amorphous Si3N4 bearing 4.3 fluorine atoms and 4.3 NH groups per square nanometer, reaction N-H* + HfCl4 → N-HfCl3* + HCl, 1.16 nm² surface unit cell, gas-phase pressure of 10 Pa
functional: transition-state theory on r2SCAN+rVV10
remark: this method missed its lab check on sticking probabilities; its edge-sharing tetrahedra may be unusually reactive; one patch of a glass that a learned potential made; the slab has a lower form; with estimated vibrations
log10(net TOF / s⁻¹) at 150 °C, without competing reactions: -2.3
log10(net TOF / s⁻¹) at 250 °C, without competing reactions: -1.8
log10(net TOF / s⁻¹) at 350 °C, without competing reactions: -1.5
log10(net TOF / s⁻¹) at 450 °C, without competing reactions: -1.2